Formula	Space group	Theory	Refractive index n at 51° from [100] (λ = 589 nm)	Refractive index at 32° from [001] at a wavelength of 589 nm	Refractive index along the b axis at 589 nm
Ba(O2)2	C2	r2SCAN shifted to the HSE06 gap	1.86	2.09	2.17